DFT results

With DFT-r2SCAN, we obtain for the (001) surface of Cu2Ni8Te9 (P4) (slab: large) a meta-GGA (r2SCAN) adsorption energy for *H of -0.61 eV, a meta-GGA (r2SCAN) adsorption energy for *S of -2.30 eV and a r2SCAN-calculated ΔΔE_ads(H − S) of 1.69 eV.

Calculations on rhombohedral TlYTe2 (R-3m, #166) with r²SCAN+rVV10 yield an atomic volume of 34.2 Å³/atom.

Calculations on monoclinic Ba2LaTaO6 (P2_1/c, #14) with DFT-HSE06 yield a calculated minimum direct band gap of 5.20 eV.

Calculations on NaCd30MoTe24Se8 (Cmm2) with r²SCAN+rVV10 yield a G of 13 GPa and a Young's modulus of 34 GPa.

With DFT-r2SCAN, we obtain for cubic LuNi4Sn (F-43m, #216) a ρ_calc of 10.56 g/cm³, a cohesion energy of 4.73 eV/atom and an electronic DOS g(E_F) of 0.695 per eV per atom.

With DFT-HSE06, we obtain for TaSbO5 (C2) an atomic volume of 11.8 Å³/atom.

With DFT-r2SCAN, we obtain for trigonal SmZr2N3(0001) surface (P-3m1, #164) a γ_surf of 2.08 J/m2.

Calculations on orthorhombic Ca2Bi2O7 (Pnma, #62) with DFT-r2SCAN yield a calculated minimum direct band gap of 1.18 eV.

Calculations on rhombohedral Nb2SnC (R-3m, #166) with DFT-r2SCAN yield a magnetization M of 0.00 μ_B/atom.

With DFT-r2SCAN, we obtain for the (101) surface of Be2SnSiAs4 (I-4) (remark: may be polar) a γ_surf of 1.02 J/m2.

With DFT-r2SCAN, we obtain for rhombohedral MgV2B6 (R-3m, #166) a ρ_calc of 4.34 g/cm³, a formation energy ΔE_cp relative to the most competing phases of -21 meV per atom, a cohesion energy of 5.95 eV/atom and an electronic DOS g(E_F) of 0.11 per eV per atom.

With G0W0@r²SCAN, we obtain for monoclinic Ra3SnSi3Se (Cc, #9) (start: r²SCAN) a G0W0-corrected r2SCAN minimum direct band gap of 1.56 eV and a minimum direct gap minus fundamental gap from G0W0 on top of r2SCAN of 0.00 eV.

With DFT-r2SCAN, we obtain for orthorhombic Cs3GaCrN4 (Pnna, #52) a ρ_calc of 4.95 g/cm³, a formation energy ΔE_cp relative to the most competing phases of 89 meV per atom and a cohesion energy of 3.41 eV/atom.

With r²SCAN+D4, we obtain for triclinic Cu2HfI6 (P1, #1) a magnetization M of 0.00 μ_B/atom.

With DFT-HSE06, we obtain for orthorhombic AuI (Cmcm, #63) a calculated VBM–CBM gap of 1.04 eV.

With the study of a defect (r²SCAN+rVV10, against HSE06's band edges, with one trapped carrier's self-interaction removed), we obtain for P on S's site in KYCdSeS2 (R3m) an E_form (mid-gap Fermi level, growth conditions favoring the defect) of 0.91 eV.